Computed values

We ran r²SCAN on Am₂RaFr₂O₇ (I4/mmm) and found that its distance between the nearest americium and oxygen atoms is 1.96 angstrom, its distance between the nearest radium and oxygen atoms is 2.99 angstrom and its distance between the nearest francium and oxygen atoms is 3.14 angstrom.

When C₃H₇MgNO₇ (P2₁2₁2₁) is calculated with r2SCAN+rVV10, the distance between the nearest hydrogen and oxygen atoms is 1.00 angstrom, the distance between the nearest nitrogen and hydrogen atoms is 1.04 angstrom, the distance between the nearest hydrogen and carbon atoms is 1.10 angstrom, the distance between the nearest carbon and oxygen atoms is 1.25 angstrom and the distance between the nearest magnesium and oxygen atoms is 2.04 angstrom.

When Co₆WTi (Cmmm) is calculated with r²SCAN, the distance between the nearest titanium and cobalt atoms is 2.48 angstrom, the first-neighbor distance r(Co–Co) is 2.50 angstrom and the distance between the nearest tungsten and cobalt atoms is 2.51 angstrom.

When Ga₂CoV (P4/mmm) is calculated with r²SCAN, the distance between the nearest cobalt and gallium atoms is 2.46 angstrom and the distance between the nearest vanadium and gallium atoms is 2.68 angstrom.

When Al₇Zn₂Cr₂ (C2/m) is calculated with r²SCAN, the distance between the nearest chromium and aluminum atoms is 2.49 angstrom and the distance between the nearest zinc and aluminum atoms is 2.55 angstrom.

When RbTmBr4 (C2/c) is calculated with r2SCAN+rVV10, the distance between the nearest thulium and bromine atoms is 2.67 angstrom and the distance between the nearest rubidium and bromine atoms is 3.35 angstrom.

When Fe₅CrTa₆ (Cmmm) is calculated with r²SCAN, the distance between the nearest tantalum and iron atoms is 2.64 angstrom and the distance between the nearest tantalum and chromium atoms is 2.65 angstrom.

When C₁₀H₁₈CaCl₂N₂O₄ (P2₁/c) is calculated with r2SCAN+rVV10, the distance between the nearest nitrogen and hydrogen atoms is 1.03 angstrom, the distance between the nearest carbon and hydrogen atoms is 1.09 angstrom, the distance between the nearest carbon and oxygen atoms is 1.25 angstrom, the distance between the nearest hydrogen and chlorine atoms is 2.18 angstrom and the distance between the nearest calcium and oxygen atoms is 2.30 angstrom.